Calculated properties

With r²SCAN, we obtain for rutile rhodium dioxide a vibrational free energy (50 K) of 81 meV/atom, a vibrational free energy (100 K) of 80 meV/atom, a vibrational free energy (200 K) of 74 meV/atom, a vibrational free energy (298 K) of 63 meV/atom, a vibrational free energy (600 K) of -7 meV/atom and a vibrational free energy (1000 K) of -152 meV/atom.